formula; space group; method; remark; Sr4MgIn3–Ca4MgIn3 mixing energy (R-3m endmembers as reference) [meV atom⁻¹]
rhombohedral Sr2Ca2MgIn3; R3m, #160; mBEEF; doubtful: it includes the strain energy of another functional's geometry; 8.395